First-principles data

B2 PtSc (Pm-3m)
functional: PBEsol
net magnetic moment μ: 0.00 μB/atom

Re10OsC3N2 (P-6m2)
functional: r2SCAN
net magnetic moment μ: 0.00 μB/atom

OSb3Y4 (I-42d)
functional: r2SCAN
remark: the magnetic order is undecided
net magnetic moment μ: 0.11 μB/atom

AuIn15La16O48 (P-1)
functional: r2SCANh
net magnetic moment μ: 0.00 μB/atom

Si8Ta5 (I4/mcm)
functional: r2SCAN
net magnetic moment μ: 0.00 μB/atom

Ni3Sc6Zn2 (I4/mmm)
functional: r2SCAN
remark: the magnetic order is undecided
net magnetic moment μ: 0.08 μB/atom

CsLaRu4As4 (P4/mmm)
functional: PBEsol
net magnetic moment μ: 0.00 μB/atom

GeSe3Ti (Fddd)
functional: r2SCAN+rVV10
net magnetic moment μ: 0.00 μB/atom

Gd2O12Pb3Zr3 (Im-3m)
functional: r2SCAN
remark: the magnetic order is undecided
net magnetic moment μ: 0.00 μB/atom

AgLiTe4Y2 (P2/m)
functional: r2SCAN+rVV10
net magnetic moment μ: 0.00 μB/atom

orthorhombic CuO2Sr
functional: r2SCAN
net magnetic moment μ: 0.00 μB/atom

V2W10N13 (I4/mmm)
functional: r2SCAN
net magnetic moment μ: 0.00 μB/atom